| compound | symmetry | case | functional | remark | result | experiment |
|---|---|---|---|---|---|---|
| In5NP3As | Cm | - | PET-OMAD-S+D3(BJ) (machine-learned potential) | - | lowest ω_opt(Γ) (< 0 if imaginary) 41.45 cm⁻¹ | - |
| TiAu2Al | Fm-3m | (110) surface plane, slab thickness = 11.3 Å | MACE-MPA-0 (machine-learned potential) | - | specific surface energy 1.07 J/m2 | - |
| TaWCr2 | Fm-3m | - | r2SCAN | - | DOS within ~0.4 eV of E_F 0.598 states/eV per atom | - |
| PdAu3In3Sn3 | P3m1 | (11-20) surface plane, slab thickness = 4.4 Å | HISS | doubtful: it includes the strain energy of another functional's geometry | specific surface energy 0.77 J/m2 | - |
| Cu2Au6In | Immm | - | SOGGA | - | atomic volume 16.0 A^3/atom | - |
| Fr4OCl2 | I4/mmm | (100) surface plane, slab thickness = 14.5 Å | r2SCAN+D4 | - | calculated minimum direct band gap 0.672 eV | - |
| Pd5SnSi | P4/mmm | neutral tin vacancy, 28-atom simulation cell | SCAN+rVV10 | - | DOS within ~0.4 eV of E_F 0.385 states/eV per atom | - |
| wurtzite InBi | - | (11-20) surface plane, slab thickness = 9.5 Å | r2SCAN | - | specific surface energy 0.27 J/m2 | - |
| ordered Hf0.75Zr0.25S2 | R-3m | 2D sheet, 1 monolayer | HSE06+D3 | - | VBM depth below vacuum 7.03 eV | - |
| Ca6GaAu7 | P1 | far pair | MACE-MPA-0 (machine-learned potential) | doubtful: the cells may differ in a second way, such as a distortion that only some of them made, so their differences needn't come from the stated change | E(pair) − E(isolated defects) -0.208 eV | - |
| Cs2TeI4 | I4/mmm | (101) surface plane, slab thickness = 12.9 Å | r2SCAN | - | calculated band gap 1.88 eV | - |
| As2Te3 | - | 2D sheet | HISS | - | EA 4.18 eV | - |
| MoRu3Si2 | P4/mmm | (101) surface plane, slab thickness = 11.0 Å | r2SCAN | - | DOS within ~0.2 eV of E_F 0.559 states/eV per atom | - |
| ordered Ga0.4Al0.6 | R-3m | neutral aluminum vacancy (next to 6 Al and 6 Ga), 65-atom simulation cell, Al-rich chemical potentials | HSE06 | doubtful: it includes the strain energy of another functional's geometry | defect formation energy 0.12 eV | - |
| Hf2Zr3S7Se3 | Cm | - | SevenNet-0+D3(BJ) (machine-learned potential) | without LO-TO splitting | highest Γ-point phonon frequency 325 cm⁻¹ | - |
| Rb5Cl4I | I4/mmm | (100) surface, 9.6 Å film | r2SCAN | - | specific surface energy 0.20 J/m2 | - |
| Ba8Bi5Se | I-4 | neutral bismuth vacancy (site 1 of 2), 28-atom simulation cell | r2SCAN | - | DOS within ~0.4 eV of E_F 0.107 states/eV per atom | - |
| Pd5Sn | Cmmm | neutral Pd vacancy (site 3 of 3), 36-atom cell | vdW-DF-cx | - | DOS within ~0.4 eV of E_F 0.758 states/eV per atom | - |
| NbMn8Ru3 | P3m1 | neutral Ru vacancy (next to 12 Mn, 3 Nb and 1 Ru), 36-atom cell, from the pure elements | r2SCAN | - | defect formation energy 3.62 eV | - |
| Pt13Ni3 | Amm2 | - | PBEsol+DMFT | - | maximum long-time d-shell magnetic moment in the paramagnetic phase 0.444 Bohr magnetons; instantaneous d-shell moment (maximum over sites) 1.039 Bohr magnetons | - |
| Sc5As4Se | I4/m | neutral scandium vacancy (next to 5 As and 1 Se), 30-atom supercell, elemental reference states | PET-OMAD-S (machine-learned potential) | - | defect formation energy 4.10 eV | - |
| Al5GaP5As | P1 | - | HSE06 | - | atomic volume 20.9 A^3/atom | - |
| As2Se3 | C2/m | - | HSE06 | - | calculated maximum bandgap in the neighbourhood of the Fermi energy 1.138 eV; calculated HOMO-LUMO gap 1.138 eV | As2Se3 (phase not stated): optical gap 1.78 eV (single crystal, 298 K, photon energy where absorption coefficient is 100 cm-1) |
| Ni10Sn3 | P63/m | indium-for-tin substitution, 1-in-6 replacement | r2SCAN | - | ΔE_sub 0.26 eV | - |
| La6Co2Pd | P-31m | (11-20) surface plane, slab thickness = 7.0 Å | HSE06 | - | WF 2.69 eV | - |
| Rh4Cu | I4/m | (110) surface plane, slab thickness = 8.4 Å | HSE06 | - | calculated band gap 0.00 eV | - |
| Ti3TaIn2C2 | P3m1 | tungsten-for-tantalum substitution, 1-in-4 replacement | HSE06 | doubtful: it includes the strain energy of another functional's geometry | ΔE_sub 1.11 eV | - |
| Y3Al2 | P4/mbm | neutral aluminum vacancy, 30-atom simulation cell, Y-rich chemical potentials | rev-vdW-DF2 | doubtful: it includes the strain energy of another functional's geometry | defect formation energy 0.94 eV | - |
| Li4Sn2SO5 | Cm | - | LDA | - | calculated band gap 1.95 eV | - |
| CsHgInCl6 | P312 | (11-20) surface plane, slab thickness = 13.5 Å | r2SCAN | - | EA 4.23 eV | - |
| Mg3Y2Au2 | Cmmm | - | PBEsol | - | calculated band gap 0.00 eV | - |
| NbCo3Ni3Al | Amm2 | neutral antisite nickel on the aluminum sublattice, 32-atom simulation cell | PBEsol | - | DOS within ~0.4 eV of E_F 1.065 states/eV per atom; spin polarisation in the vicinity of the Fermi level -34.30 %; total spin moment per cell 11.89 Bohr magnetons; largest local magnetic moment (spin contribution) 1.001 Bohr magnetons | - |